Computed values

Q: What does DFT-HSE06 give for BeCdSi₂As₄ [I4̄]?
A: The lowest Γ-point phonon frequency excluding acoustic modes (imaginary reported as negative) is 80.25 1/cm.

Q: What does MACE-MPA-0 (machine-learned potential) give for Pb2Mg6Se7S [Cm]?
A: The lowest Γ-point phonon frequency excluding acoustic modes (imaginary reported as negative) is -30.34 1/cm.

Task: estimate the DFT (LDA) result for cobalt nickel indium antimonide (CoNiInSb) [Pmma] (remark: doubtful).
Answer: lowest Γ-point phonon frequency excluding acoustic modes (imaginary reported as negative) 63.37 1/cm

Q: What does PET-OMat-S (machine-learned potential) give for cadmium hafnium oxide (Cd₂Hf₃O₈) [C2/m]?
A: The lowest Γ-point phonon frequency excluding acoustic modes (imaginary reported as negative) is 78.78 1/cm.

Task: estimate the DFT-r2SCAN result for CoNi2Ga [P4/mmm] (-3% biaxial strain in the (001) plane).
Answer: lowest Γ-point phonon frequency excluding acoustic modes (imaginary reported as negative) 163.2 1/cm

Task: estimate the rVV10 result for niobium tungsten molybdenum telluride (NbWMoTe₆) [P3m1].
Answer: lowest Γ-point phonon frequency excluding acoustic modes (imaginary reported as negative) 18.26 1/cm

Q: What does PET-OMat-S (machine-learned potential) give for La₈As₂Te₄SeS [C2/m]?
A: The lowest Γ-point phonon frequency excluding acoustic modes (imaginary reported as negative) is 58.92 1/cm.

Task: estimate the CHGNet 0.3.0 (machine-learned potential) result for lead copper tungsten oxide (Pb₂CuWO₆) [Fm3̄m].
Answer: lowest Γ-point phonon frequency excluding acoustic modes (imaginary reported as negative) -201.2 1/cm

Q: What does DFT-r2SCAN give for ThSi2-type uranium disilicide?
A: The lowest Γ-point phonon frequency excluding acoustic modes (imaginary reported as negative) is 94.76 1/cm.

Q: What does MACE-MPA-0 (machine-learned potential) give for yttrium iridium oxide (Y₆IrO₁₂) [R3̄]?
A: The lowest Γ-point phonon frequency excluding acoustic modes (imaginary reported as negative) is 102.5 1/cm.

Task: estimate the EAM (force field) result for the Ag-Pt-Ni compound Ag₅Pt₄Ni [Pmmm].
Answer: lowest Γ-point phonon frequency excluding acoustic modes (imaginary reported as negative) 31.84 1/cm

Q: What does PET-OMat-S (machine-learned potential) give for Sc5SbBi4 [Immm]?
A: The lowest Γ-point phonon frequency excluding acoustic modes (imaginary reported as negative) is 39.60 1/cm.

Q: What does DFT-r2SCAN give for Mg₂SnSiN₄ [I4̄] (ε_biax = -4.5% in the (001) plane, all other strains zero)?
A: The lowest Γ-point phonon frequency excluding acoustic modes (imaginary reported as negative) is 226.5 1/cm, the orientationally averaged electronic relative permittivity εr,∞ is 4.637, the directionally averaged long-wavelength refractive index is 2.154 and the birefringence n∥ − n⊥ relative to the optic axis is 0.077.

Task: estimate the SevenNet-l3i5+D3(BJ) (machine-learned potential) result for CdSbO₂F [P2₁/m].
Answer: lowest Γ-point phonon frequency excluding acoustic modes (imaginary reported as negative) -51.73 1/cm

Q: What does PET-OMat-S (machine-learned potential) give for strontium platinum oxide (SrPt₂O₆) [P3̄1m]?
A: The lowest Γ-point phonon frequency excluding acoustic modes (imaginary reported as negative) is 111.8 1/cm.

Q: What does SevenNet-l3i5 (machine-learned potential) give for the Ir-Ni-Ag-Ru compound IrNiAg₃Ru₂ [Cm]?
A: The lowest Γ-point phonon frequency excluding acoustic modes (imaginary reported as negative) is 46.60 1/cm.

Task: estimate the MACE-MPA-0 (machine-learned potential) result for barium lithium selenide (BaLi₄Se₃) [Cmcm].
Answer: lowest Γ-point phonon frequency excluding acoustic modes (imaginary reported as negative) 50.64 1/cm

Task: estimate the PET-MAD-S 1.6 (machine-learned potential) result for the Zr-Sn compound Zr₂Sn [P4/nmm].
Answer: lowest Γ-point phonon frequency excluding acoustic modes (imaginary reported as negative) 73.25 1/cm

Task: estimate the EAM (force field) result for the W-Pt compound WPt₄ [I4/m].
Answer: lowest Γ-point phonon frequency excluding acoustic modes (imaginary reported as negative) 86.01 1/cm

Q: What does MACE-MPA-0 (machine-learned potential) give for PbBi2O6 [P-31m]?
A: The lowest Γ-point phonon frequency excluding acoustic modes (imaginary reported as negative) is 56.66 1/cm.

Q: What does EAM (force field) give for Co4NiAl3 [P4mm] (remark: doubtful: it relaxed to a cell whose proportions differ from the given one's by over 8%)?
A: The lowest Γ-point phonon frequency excluding acoustic modes (imaginary reported as negative) is 119.5 1/cm.

Q: What does SevenNet-0 (machine-learned potential) give for Mo10CuAgAl4 [I-42m]?
A: The lowest Γ-point phonon frequency excluding acoustic modes (imaginary reported as negative) is 74.62 1/cm.

Q: What does LDA+U give for Cs2CuRhF6 [Fm-3m]?
A: The lowest Γ-point phonon frequency excluding acoustic modes (imaginary reported as negative) is 79.08 1/cm.

Q: What does PET-OMat-S (machine-learned potential) give for Cs₅LiSbAs [R3m]?
A: The lowest Γ-point phonon frequency excluding acoustic modes (imaginary reported as negative) is 27.15 1/cm.